Simulation summary

Cr3CN (space group Cmcm) was studied in HISS, where its density of states within about 0.2 eV of the Fermi level equals 0.507 states/eV per atom. Within r2SCAN, the (11-20) face of hexagonal AlTiSiN (space group No. 186) (4.2 Å thick film) (remark: doubtful: the cells may differ in a second way, such as a distortion that only some of them made, so their differences needn't come from the stated change) is found to have a density of states within about 0.2 eV of the Fermi level of 0.586 states/eV per atom. The (101) face of tetragonal Ag4Cu3 (space group No. 139) (8.4 Å thick film) was studied in PBEsol, where its density of states within about 0.2 eV of the Fermi level equals 0.313 states/eV per atom. tetragonal YScPd2 (space group No. 123) was studied in r2SCAN+rVV10, where its density of states within about 0.2 eV of the Fermi level equals 0.599 states/eV per atom and its mean Fermi velocity equals 6.225 10⁵ m/s. The (100) face of tetragonal TiRh2Si (space group No. 139) (7.8 Å thick film) was studied in rVV10, where its density of states within about 0.2 eV of the Fermi level equals 0.670 states/eV per atom. The (100) face of tetragonal Hf2IrSi2 (space group No. 127) (12.4 Å thick film) was studied in rev-vdW-DF2, where its density of states within about 0.2 eV of the Fermi level equals 0.344 states/eV per atom. The (100) face of tetragonal Au6AgIn2 (space group No. 136) (17.8 Å thick film) was studied in r2SCAN, where its density of states within about 0.2 eV of the Fermi level equals 0.321 states/eV per atom. Within WC, RhPd2In6 (space group P-3m1) is found to have a density of states within about 0.2 eV of the Fermi level of 0.437 states/eV per atom. The (100) surface of LiSr2RuO6 (space group I4/m) (8.2 Å film) was studied in LDA, where its density of states within about 0.2 eV of the Fermi level equals 0.554 states/eV per atom, its spin polarisation near the Fermi level equals 52.35 % and its largest spin moment on one atom equals 0.940 μB. A (110) surface slab of Sr4Ca3 (roughly 10 Å in thickness, a {110} face of the cubic parent, outermost calcium substituted with barium) was studied in vdW-DF-cx, where its density of states within about 0.2 eV of the Fermi level equals 0.975 states/eV per atom. Within vdW-DF2, the (110) face of orthorhombic TaCo (space group No. 63) (8.5 Å thick film) is found to have a density of states within about 0.2 eV of the Fermi level of 1.089 states/eV per atom. Within HSE06, a (110) film of MnFe2PdNi2 (about 7 Å thick (on the ordered crystal's own axes), with Pt for the outermost Mn) is found to have a density of states within about 0.2 eV of the Fermi level of 0.291 states/eV per atom, a spin polarisation near the Fermi level of -36.04 % and a largest spin moment on one atom of 3.968 μB. The (001) surface of NiCu (space group C2/m) (11.5 Å film) was studied in LDA, where its density of states within about 0.2 eV of the Fermi level equals 1.197 states/eV per atom, its spin polarisation near the Fermi level equals -28.49 % and its largest spin moment on one atom equals 0.219 μB. The (10-11) face of rhombohedral Pt2AuSn4 (space group No. 166) (11.3 Å thick film) was studied in PBEsol, where its density of states within about 0.2 eV of the Fermi level equals 0.318 states/eV per atom. Within PBEsol, tetragonal WCo3 (space group No. 139) is found to have a density of states within about 0.2 eV of the Fermi level of 1.012 states/eV per atom, a spin polarisation near the Fermi level of 3.91 % and a largest spin moment on one atom of 0.176 μB. The (311) surface of L12 MnNi3 (space group Pm-3m) (6.3 Å film) was studied in vdW-DF, where its density of states within about 0.2 eV of the Fermi level equals 1.230 states/eV per atom, its spin polarisation near the Fermi level equals -28.49 % and its largest spin moment on one atom equals 3.955 μB. monoclinic HfZrCoSi2 (space group No. 12) was studied in r2SCAN+rVV10, where its density of states within about 0.2 eV of the Fermi level equals 0.631 states/eV per atom. Within HSE06, the (110) surface of Co3Cu2Al8 (space group Cmmm) (6.5 Å film) is found to have a density of states within about 0.2 eV of the Fermi level of 0.458 states/eV per atom. Within HSE06, a (010) surface slab of MgPd3P (thickness t ≈ 8 Å (ordered-cell indices), Li substitution at the outermost Mg sites) is found to have a density of states within about 0.2 eV of the Fermi level of 0.424 states/eV per atom. The (010) face of monoclinic Ge3Te4 (space group No. 12) (9.9 Å thick film) was studied in PBEsol, where its density of states within about 0.2 eV of the Fermi level equals 0.430 states/eV per atom. The (110) face of tetragonal Mg3TiNi4 (space group No. 123) (8.4 Å thick film) was studied in PBEsol, where its density of states within about 0.2 eV of the Fermi level equals 0.653 states/eV per atom. A (010) surface slab of La3Pd3Ge (thickness t ≈ 9 Å (ordered-cell indices), Lu substitution at the outermost La sites) was studied in HSE06, where its density of states within about 0.2 eV of the Fermi level equals 0.518 states/eV per atom. Within r2SCAN, the (11-20) face of trigonal Pt2Ni3Sn4 (space group No. 156) (4.2 Å thick film) is found to have a density of states within about 0.2 eV of the Fermi level of 0.677 states/eV per atom. Within PBEsol, the (010) surface of Nb2WRuO8 (space group Cmmm) (10.3 Å film) is found to have a density of states within about 0.2 eV of the Fermi level of 0.627 states/eV per atom.